AuVNb2 [P4/mmm, tetragonal], Ta dopant on a Nb site, x_Ta = 25%
functional: WC
DOS within ~0.4 eV of EF: 0.948 states/eV per atom

Zr2HfS2Te3Se [Cm, monoclinic]
functional: TM
DOS within ~0.4 eV of EF: 0.224 states/eV per atom

Zn2AuBaSi(100) slab [I4mm, tetragonal], slab thickness = 4.4 Å
functional: DFT-HSE06
remark: doubtful: it includes the strain energy of another functional's geometry
surface energy: 0.8 J/m2

Al3Pt4Ca2Si [P-4m2, tetragonal], Ga dopant on an Al site (5-fold site), site fraction 1/12
functional: DFT-r2SCAN
lattice constant a: 4.165 angstrom
lattice constant c: 10.48 angstrom
average nearest-neighbor distance at the 5-coordinate dopant site: 2.537 angstrom
ΔV/V (per-atom volumes): 0.008 %

Rh3Cr [P6_3/mmc, hexagonal]
functional: mBEEF
remark: doubtful
magnetic moment: 0.4 μB per atom

Nb2Hf3C3N2(110) slab [I4/mmm, tetragonal], slab thickness = 9.0 Å
functional: DFT-HSE06
remark: doubtful: it includes the strain energy of another functional's geometry
surface energy: 1.6 J/m2

Y3O [P6322]
functional: DFT-r2SCAN
DOS within ~0.4 eV of EF: 1.103 states/eV per atom

Ga2Cu2ScY(11-20) slab [P-3m1, trigonal], slab thickness = 6.4 Å
functional: DFT-PBEsol
surface energy: 1.7 J/m2

Bi3Sb3S2Te7 [P1, triclinic], isolated sheet, 2-layer-thick film
functional: rVV10
electron effective mass: 0.12 m0

Al2Fe8Si [C2/m, monoclinic]
functional: DFT-r2SCAN
DOS within ~0.4 eV of EF: 0.648 states/eV per atom
spin polarization near EF: -36.65 %
maximum site-projected spin moment: 2.450 μ_B

ordered Zr0.75Ti0.25O2 [Fmm2, orthorhombic], Y dopant on a Zr site (4-fold site), site fraction 1/6
functional: DFT-r2SCAN
net μ_spin per cell: 1 μ_B
maximum site-projected spin moment: 0.133 μ_B

Sn2CaBr6 [C2/m, monoclinic]
functional: r2SCAN-L
electron effective mass: 0.56 m0

Mg15Si [P-6m2, hexagonal], neutral missing Mg atom (site 4 of 5), silicon-rich, 48 atoms/cell
functional: PET-OMAD-S (machine-learned potential)
E_f: 0.6 eV

La6RhSn2 [P31m]
functional: DFT-PBEsol
DOS within ~0.4 eV of EF: 1.233 states/eV per atom

Zn2Au2Ni(001) slab [C2/m, monoclinic], slab thickness = 10.6 Å
functional: DFT-PBEsol
DOS within ~0.2 eV of EF: 0.436 states/eV per atom

AlPtCaSr(11-20) slab [R3m, rhombohedral], slab thickness = 12.9 Å
functional: PBEsol+SOC
WF: 3.1 eV